Computed values

r²SCAN on HSE06 geometries predicts that the zinc-magnesium pair (ZnAl–MgAl) in aluminum nitride (charge 0, spin 1, about Cs symmetry, nucleus: Mg with 4 N at 2.00 to 2.06 Å, part of the defect, 2.06 Å from the atom with the most spin) has a C_Q(²⁵Mg) of 8.07 MHz and a Voronoi spin population of the atom of 0.006 electrons.
LAK on r²SCAN geometries gives an In atom (bonded to 4 O; to 5 O without the defect; 2.51 Å from the defect) at an O vacancy (charge +2; the missing O was bonded to 4 In; nearest metals In at 2.3 Å, In at 2.5 Å, In at 2.5 Å, In at 2.7 Å and In at 3.7 Å) in amorphous form of In2O3 (remark: such values missed their lab check, which had only other elements; a learned potential made the glass) a C_Q (e²qQ/h) of ¹¹⁵In of -185 MHz.
B3LYP-D4/C-PCM predicts that the third transition state in the aqueous cleavage of the B-O bond of B(OH)2-OSi(OH)3 (a cluster model of borosilicate glass) by water (4 further explicit waters, in pure water, associative path; at this point: B-O breaks and 2 H transfers) has a distance between the central B and the leaving O of 1.608 Å and a magnitude of the unstable-mode frequency of 582 cm-1.
rev-vdW-DF2 gives the band of the N-C stretch of CH2 bonded to C and N (mixed with the C-C stretch of CH3 bonded to C; the lower in wavenumber of 2 such; one mode per cell) at the reacting site after the step Si-H* + Hf(NEtMe)4 → Si-Hf(NEtMe)3* + HNEtMe on Si(100)-(2×1), with one H on each dimer atom (1.2 nm² cell) (remark: not checked against measurements; the product may have lower forms) an I_IR per cell (E ⊥ surface) of 0.0 km/mol.
DD-PBE0 + transition-state theory with r²SCAN prefactors predicts that interstitial H in amorphous In-W-Zn oxide (In:W:Zn = 3:1:2) (155-atom sample no. 5) (remark: a learned potential made the glass; the activation energy is too high, to judge by measurements on In-Ga-Zn oxides) has a log D (base 10, D in cm²/s) at 100 °C with E_F pinned at the CBM and trapping in the -1 charge state of -38.2, a log D (base 10, D in cm²/s) at 200 °C with E_F pinned at the CBM and trapping in the -1 charge state of -30.4, a log D (base 10, D in cm²/s) at 300 °C with E_F pinned at the CBM and trapping in the -1 charge state of -25.3 and a log D (base 10, D in cm²/s) at 400 °C with E_F pinned at the CBM and trapping in the -1 charge state of -21.7.
r²SCAN on HSE06 geometries gives the sulfur-magnesium pair (SO–MgSi) in alpha-quartz silicon dioxide (P3221) (charge +1, spin 1/2, about C1 symmetry, nucleus: O with 2 Si at 1.61 to 1.64 Å, 3.01 Å from the atom with the most spin) (remark: this charge is never the stable one; in a test radical the isotropic part was over 25% off the all-electron value) a ¹⁷O isotropic hyperfine coupling constant of -15.5 MHz and an anisotropic ¹⁷O hyperfine coupling constant b (A∥ = a + 2b) of -2.42 MHz.
r²SCAN+rVV10 predicts that the band of the skeletal bend at Zr bonded to six O (mixed with the skeletal bend at Zr bonded to seven O; symmetric Hf-O stretch of O bonded to Hf and two Zr; one mode per cell) at the reacting site after the step O-H* + HfCl4 → O-HfCl3* + HCl on hydroxylated monoclinic ZrO2(001), with 7.5 bridging OH per nm² (1.1 nm² cell) (remark: such values missed their lab check in r2SCAN+rVV10; the product may have lower forms) has a harmonic frequency of 619 cm-1 and a harmonic frequency with H replaced by D of 632 cm-1.
ωB97M-V/SMD//B3LYP-D4 gives the aqueous cleavage of the Zr-O bond of Zr(OH)3-OZr(OH)3 (a cluster model of ZrO2) by H3PO4 (4 further explicit waters, etchant at 1 mol/L, a path on which the metal first binds the new group) (remark: this method missed its lab check; includes the metal's uptake of water; the metal may hold too few waters; forms with a further bridge, which can be much lower, were left out) an electronic energy ΔE of the product complex referenced to the free reactants of -197.5 kJ mol⁻¹.
HSE06-D3//r²SCAN+rVV10 predicts that Cl2 on an isolated monolayer of WSe2 (associative (non-dissociative) adsorption at 0.66 nm⁻²) (remark: not checked against measurements) has an adsorption energy E_ads (negative = exothermic) of -0.34 eV.
PBEsol (partly with r²SCAN force constants) + T-matrix and Boltzmann transport gives an interstitial zinc atom (Zn_{i}) in β-silicon nitride (direction-averaged, at a neutral defect density of 1e20 cm^-3) (remark: the same calculation in r2SCAN missed its lab check; this method makes the pure crystal's conductivity far too high; a defect's relative effect may be much too large; rough, as an atom is too loosely held to be harmonic) a drop in κ_lat at T = 300 K of 42 %.
rev-vdW-DF2//r²SCAN+rVV10 predicts that the removal of one surface atom as AsCl3(g) on initially bare In0.5Ga0.5As(110), after adsorbing 4.1 Cl per nm² (1.46 nm² cell) (remark: not checked against measurements; a rebuilt layer, which a real surface needn't reach; an upper bound; the alloy is an ordered stand-in) has a lowest removal energy found among the sites, with any ligands supplied by the surface of 2.72 eV.
r²SCAN gives vanadium (V, which isn't a vacancy) on Al's site in rhombohedral LaAlO3 (R-3c) (in its lowest form at each charge) (remark: rough, as the host's stress is far from linear; not checked against measurements) a charge-state +2 relaxation volume, Fermi level pinned to the valence band edge of 2.6 Å^3, a relaxation volume in charge state +2 with the Fermi level at the conduction band minimum of 0.7 Å^3, a formation energy shift per percent of tensile biaxial (001) strain, q = +2, at E_F = E_V of -49 meV/% and a dE^f/dε under [100] uniaxial tension, charge state +2, E_F = E_V of -11 meV/%.